DFT (PBEsol) run on SrPt2Al9 (space group P6/mmm) finished: DOS within ~0.4 eV of E_F = 0.367 states/eV per atom, polycrystalline shear modulus in the Voigt-Reuss-Hill approximation = 41.18 GPa, Young's modulus (Voigt–Reuss–Hill average) = 106.7 GPa, elastic constant C11 = 157.2 GPa, elastic constant C12 = 90.25 GPa, elastic constant C13 = 45.94 GPa
SG4 run on ScTaGa (space group P4/nmm, No. 129) finished: DOS within ~0.4 eV of E_F = 0.731 states/eV per atom
DFT (PBEsol) run on CoMn (space group P4/mmm, No. 123) (remark: doubtful: it relaxed to a cell whose proportions differ from the given one's by over 8%) finished: DOS within ~0.4 eV of E_F = 1.256 states/eV per atom, highest spin moment of any atom = 1.485 Bohr magnetons
HISS run on Ni3IrCo4 (space group C222, No. 21) (remark: doubtful: the cell isn't fully relaxed) finished: DOS within ~0.4 eV of E_F = 0.314 states/eV per atom, spin polarization around the Fermi energy = -37.52 %, highest spin moment of any atom = 2.142 Bohr magnetons
AM05 run on CoCuZnAl (space group Cmm2, No. 35) finished: DOS within ~0.4 eV of E_F = 0.495 states/eV per atom, spin polarization around the Fermi energy = -0.41 %, highest spin moment of any atom = 0.320 Bohr magnetons
BLYP run on Co10TiAl (space group Imm2) (remark: doubtful) finished: DOS within ~0.4 eV of E_F = 1.203 states/eV per atom, spin polarization around the Fermi energy = -51.46 %, highest spin moment of any atom = 1.270 Bohr magnetons
r²SCAN+rVV10+SOC run on LaLuCo2Si2 (space group Imma, No. 74), uniaxial [100] strain of +2.4%, laterally clamped finished: DOS within ~0.4 eV of E_F = 0.536 states/eV per atom
HISS+SOC run on Ba6SrCa2Zn3 (space group Cmm2, No. 35) finished: DOS within ~0.4 eV of E_F = 0.994 states/eV per atom, Ba2SrZn–Ba2CaZn mixing energy (P4mm endmembers as reference) = 1.734 meV atom⁻¹
r2SCAN meta-GGA run on Co2PdAl3 (space group P-3m1, No. 164) finished: DOS within ~0.4 eV of E_F = 0.293 states/eV per atom, spin polarization around the Fermi energy = 22.78 %, highest spin moment of any atom = 0.965 Bohr magnetons, PdAl–CoAl mixing energy (Pm-3m endmembers as reference) = 29.98 meV atom⁻¹
r2SCAN meta-GGA run on TiTa2Nb3N6 (space group P3m1, No. 156) finished: DOS within ~0.4 eV of E_F = 0.285 states/eV per atom
optB86b-vdW run on Al2Pt (space group I4/mcm, No. 140) finished: DOS within ~0.4 eV of E_F = 0.395 states/eV per atom
DFT (PBEsol) run on Sc6As2PS3 (space group C2/m, No. 12) finished: DOS within ~0.4 eV of E_F = 0.383 states/eV per atom, polycrystalline shear modulus in the Voigt-Reuss-Hill approximation = 64.05 GPa, Young's modulus (Voigt–Reuss–Hill average) = 158.4 GPa, largest normal-mode wavenumber at the simulation cell's Brillouin-zone center = 341.7 cm-1, Sc2AsS–Sc2PS mixing energy (R-3m endmembers as reference) = 1.524 meV atom⁻¹, ν_H = 0.237